compound & space group & system & method & remark & result \\
\hline
Mg2PBr & R3m & Se substituting for P, 1 in 7 & PBE & - & lattice parameter a 4.305 Å; lattice parameter c 21.43 Å; ⟨d⟩ from the doped site to its 4 NNs 2.615 Å; volume change per atom 1.046 % \\
MnBi2Te4 & - & neutral Te_Bi in a sheet, 28-atom simulation cell & PBEsol & doubtful & ionization potential (IP) 4.74 eV \\